Computed values

wurtzite ZnO [P63mc], Sn on Zn's site next to a vacancy of Zn, charge +1, spin 1/2, about C1 symmetry, nucleus: Zn with 4 O at 1.97 to 1.98 Å, 3.55 Å from the atom with the most spin
functional: DD-PBE0 on HSE06 geometries
CQ(⁶⁷Zn): -1.80 MHz
Voronoi spin population of the atom: -0.001 electrons